Calculated properties

| Compound | Functional | Result |
|---|---|---|
| Ga for Ge in the film (site 1, with 5 Ti and 1 Ge as neighbours) at a contact of amorphous Ti0.50(Si,Ge)0.50 on Si0.5Ge0.5, sample 13 | HSE06 (VASP, unrelaxed, k points: 2) | segregation energy from the bulk -0.79 eV; shift of the electron barrier 0.012 eV |
| As in a void of the film (site 3, with 4 Ti and 4 Si as neighbours) at a contact of amorphous Ti0.50Si0.50 on Si, sample 17 | r2SCAN (our DFT code, on VASP's structure) | segregation energy from the bulk -0.29 eV; shift of the electron barrier 0.000 eV |
| O2/Ru(0001) (clean surface) | r2SCAN (our DFT code, free layers: 2, k points: 12, layers: 4) | O2 dissociation barrier 0.00 eV; O2 dissociative adsorption energy -5.80 eV; work function before O2 arrives 5.05 eV |
| SiO2/Si(110) interface (structure E, strained by -5.0%) with As moving from O via Si⁴⁺ to O-site S (around site 20, Si-O-Si bridge angles 148° and 132°) | HSE06 | formation energy relative to the atom in crystalline Si 4.53 eV; energy change in the hop -1.07 eV |
| atomic oxygen on the Ru monolayer supported on Ir(111) | the mean of r2SCAN and BEEF-vdW | O adsorption energy at 1/4 ML -2.89 eV; O adsorption energy from 1/4 to 1/2 ML -2.31 eV; O adsorption energy from 1/2 to 1 ML -1.78 eV; change in work function at 1/4 ML 0.17 eV; upright O vibration at 1/4 ML 480 cm⁻¹; energy of swapping the top two layers under oxygen 0.19 eV/atom |
| H-doped W Σ3(112) grain boundary (interstitial site 1) | LDA (CP2K, on a learned potential's structure) | specific resistance 0.994 fΩ m² |
| silicon contacted by amorphous Ti0.50Si0.50 (sample 17) with P in place of Si at site 1 of plane 5 (4 neighboring Si atoms) | r2SCAN (VASP, unrelaxed, k points: 4) | segregation energy from the bulk -0.35 eV; shift of the electron barrier -0.899 eV |
| Si jump along O-Si⁴⁺-O around site 25 (Si-O-Si bond angles of 141° and 127°) in Si(110)/SiO2 interface model D | HSE06 | formation energy relative to the atom in crystalline Si 3.39 eV; energy change in the hop 0.780 eV; migration barrier 3.05 eV |